Computed values

Bi2Cl5F in I4/mmm by GLLB-SC => hole effective mass m_h* harmonically averaged over directions 0.168 m0
calcium magnesium rhodium oxide (CaMgRh4O8) in F-43m by DFT (PBEsol) => hole effective mass m_h* harmonically averaged over directions 3.079 m0
BiSbSe3 in C2/m, ultrathin sheet, 2-layer slab by revPBE+D3(BJ) => hole effective mass m_h* harmonically averaged over directions 2.066 m0
Zr3GeSi2N8 in Pm by DFT (PBE) (remark: doubtful) => hole effective mass m_h* harmonically averaged over directions 2.005 m0
tungsten molybdenum telluride (WMoTe4) in Pmmn by DFT (LDA) (remark: doubtful) => hole effective mass m_h* harmonically averaged over directions 1.487 m0
hafnium zirconium sulfide (Hf4ZrS10) in C2/m by PBE+D3(BJ) => hole effective mass m_h* harmonically averaged over directions 0.650 m0
Ca4SiI3Br in P-43m by DFT (LDA) => hole effective mass m_h* harmonically averaged over directions 0.526 m0, highest phonon frequency at q = 0 for the cell used in the calculation 240.7 cm^-1
In4Se3S in Pmn21, sheet, 1 layer by PBE+D3(BJ) (remark: doubtful) => hole effective mass m_h* harmonically averaged over directions 3.532 m0
tin dioxide (SnO2) in P63mc, ultrathin sheet, thickness 1 layer by r2SCAN+D3(BJ) => hole effective mass m_h* harmonically averaged over directions 3.449 m0
tungsten molybdenum oxide (WMoO6) in Pmn21, ultrathin sheet, 2-layer slab by DFT (LDA) => hole effective mass m_h* harmonically averaged over directions 1.157 m0
magnesium zinc cadmium oxide (Mg4ZnCdO6) in C2/m by DFT (PBEsol) (remark: doubtful) => hole effective mass m_h* harmonically averaged over directions 1.429 m0
ScInGe2O7 in C2 by DFT (PBEsol) => hole effective mass m_h* harmonically averaged over directions 1.506 m0, highest phonon frequency at q = 0 for the cell used in the calculation 958.5 cm^-1
BiSbTe3 in C2/m, sheet, 1 layer by PBE+D3(BJ) => hole effective mass m_h* harmonically averaged over directions 0.254 m0
Sb4Se3Te3 in Pm by DFT (LDA) => hole effective mass m_h* harmonically averaged over directions 0.350 m0
scandium gallium oxide (ScGa3O6) in R3 by DFT (PBEsol) => hole effective mass m_h* harmonically averaged over directions 1.880 m0
Hf2SiGeTe8 in Cm by rev-vdW-DF2 (remark: doubtful: the gap is so narrow that the bands may be inverted) => hole effective mass m_h* harmonically averaged over directions 0.413 m0
Cu4Br3Cl in P-43m by GFN1-xTB (tight binding) => hole effective mass m_h* harmonically averaged over directions 2.126 m0, Voigt–Reuss–Hill shear modulus 11.75 GPa, Young's modulus E in the Hill approximation 32.81 GPa, highest phonon frequency at q = 0 for the cell used in the calculation 236.2 cm^-1, formation energy referenced to the F-43m phases of CuCl and CuBr -2.856 meV atom⁻¹, ν (Hill average) 0.397
Li2PdH4 in I4/mmm by DFT (PBE) (remark: doubtful) => hole effective mass m_h* harmonically averaged over directions 1.290 m0
2H-WSSe in P63mc by GLLB-SC => hole effective mass m_h* harmonically averaged over directions 0.729 m0
YInSi2O7 in C2 by DFT (PBEsol) => hole effective mass m_h* harmonically averaged over directions 2.355 m0, Voigt–Reuss–Hill shear modulus 58.85 GPa, Young's modulus E in the Hill approximation 155.7 GPa, highest phonon frequency at q = 0 for the cell used in the calculation 1064 cm^-1, formation energy referenced to the C2/m phases of In2Si2O7 and Y2Si2O7 5.560 meV atom⁻¹, ν (Hill average) 0.323
aluminum gallium selenide (Al3GaSe4), ultrathin sheet by AM05 => hole effective mass m_h* harmonically averaged over directions 2.990 m0
yttrium gallium oxide (YGaO3) in R3c by DFT (PBE) => hole effective mass m_h* harmonically averaged over directions 2.801 m0
AlBP2 in Pmc21 by DFT (PBEsol) (remark: doubtful: the gap is so narrow that the bands may be inverted) => hole effective mass m_h* harmonically averaged over directions 0.394 m0
Hf2GeSiO8 in I-4 by TASK (remark: doubtful) => hole effective mass m_h* harmonically averaged over directions 1.454 m0